Crystal, Space group, Method, Result
NbSi4C5, No. 160, HSE06, density of states within about 0.4 eV of the Fermi energy 0.175 states/eV per atom
Pb7HgTe8, No. 47, LAK, computed largest energy gap near the Fermi level 0.265 eV; computed E_LUMO − E_HOMO 0.265 eV